First-principles data

When an H atom (neighbours Zn at 1.75 Å (which has 3 O), Zn at 1.82 Å (3 O); nearest O at 2.48 and 2.60 Å) at interstitial H (charge 0; as H on metal; nearest metals Zn at 1.7 Å, Zn at 1.8 Å, Ga at 3.1 Å, Zn at 3.4 Å and Ga at 3.6 Å) in reduced-density amorphous InGaZnO4 (ρ = 5.53 g cm⁻³) is calculated with r²SCAN (remark: a learned potential made the glass; the structure isn't a minimum in HSE06; this form is never the stable one in HSE06), the isotropic ¹H HFCC is 559 MHz, the ¹H A-tensor principal value (smallest by absolute value) is 557 MHz, the principal ¹H hyperfine coupling constant of intermediate magnitude is 558 MHz and the principal ¹H hyperfine coupling constant of greatest magnitude is 562 MHz.